Task: estimate the rev-vdW-DF2 result for Ru(CO) adsorbed on Ru(0001) precovered with 7.9 CO per nm² (1.02 nm² cell) (remark: this method missed its lab check on clean surfaces; an adsorbed state may be short-lived).
Answer: E_form using solid Ru and CH4, H2O and H2 gases as references 2.94 eV and adsorption energy penalty vs. the clean surface (positive = weaker binding) 0.68 eV